Simulation summary

- Cs2SrF4 in I4/mmm, No. 139: HSE06 hybrid DFT (remark: without LO-TO splitting) maximum zone-center phonon frequency (no LO-TO splitting) 346 cm⁻¹